Ga6Al2In4As3Sb9 (Cm)
functional: PBE0
remark: doubtful: it includes the strain energy of another functional's geometry
mixing energy relative to Ga2Al2AsSb3 and Ga2In2AsSb3 in the R3m structure: -5.312 meV/atom